| Crystal | Case | Method | Remark | Result |
|---|---|---|---|---|
| β-Si3N4(0001) with 6.0 NH2 and 6.0 NH per nm² | reaction Al-N-H* + SiH2Cl2 → Al-N-SiH2Cl* + HCl (next cycle's ligand exchange; following N-H* + AlMe3 → N-AlMe2* + CH4 and then N-AlMe2* + NH3 → N-AlMe(NH2)* + CH4 and then N-AlMe(NH2)* + NH3 → N-Al(NH2)2* + CH4; the grafted Al is bonded to one N and two NH2 of the surface), 1.50 nm² cell | HSE06-D3(BJ)//r2SCAN+rVV10 | not checked against measurements | binding energy of the reactant to the surface (negative if bound) -1.48 eV; final-state energy with the by-product desorbed, referenced to the isolated reactants -0.19 eV; net energy change for adsorption plus surface reaction, starting from separated reactants and excluding product desorption -1.04 eV; desorption energy of the gaseous byproduct 0.85 eV |
| an O vacancy with added F near the interface of HfO2/SiO2 on Si(001) | 0.1 Å into the amorphous SiO2 from interface 1, the upper (001) face of Si against SiO2 | HISS | one site in one model; not checked against measurements | energy required to remove the F atom to a free neutral atom at fixed defect charge 0 3.82 eV; energy required to remove the F atom to a free neutral atom at fixed defect charge -1 6.11 eV; binding energy relative to an isolated F atom with the Fermi level at the Si valence band maximum (positive = bound) 4.99 eV; F detachment energy to a free atom (electron chemical potential at Si midgap, positive if bound) 4.28 eV; BE relative to gas-phase atomic F (EC − EF = 0 in Si, positive = favorable binding) 4.03 eV |